- Hf1 N1 Sc1 [P-6m2], at 10 GPa: r²SCAN average volume per atom 14.5 Å^3/atom